* fluor-topaz (Al2SiO4F2), (0 1 0) facet, terminated by F over AlO: r²SCAN surface energy γ 1.10 J/m2
* GaTi8N4 [I4/m], (110) surface, ending in half a plane of Ga over Ti: r²SCAN surface energy γ 2.14 J/m2
* orthorhombic yttrium trifluoride(0 1 0) surface, terminated by F over YF: r²SCAN surface energy γ 0.65 J/m2
* Ba5In2Al2IrO13Cl(10-10) surface [P6_3/mmc], terminated by Ba4Al2O3Cl over 2 O: r²SCAN surface energy γ 0.95 J/m2